1. rhombohedral AuScSe2 in R-3m, rhombohedral: r2SCAN+rVV10 cell volume per atom 25.6 A^3/atom
2. orthorhombic SrY2AgAu2In3 in Amm2, orthorhombic: DFT-r2SCAN formation enthalpy -0.70 eV atom⁻¹
3. orthorhombic Sc6Zn5Al in Cmmm, orthorhombic: DFT-r2SCAN cell volume per atom 18.6 A^3/atom
4. Sr2LaNbO6 in P21/c: DFT-r2SCAN conduction-band effective mass 1.10 mₑ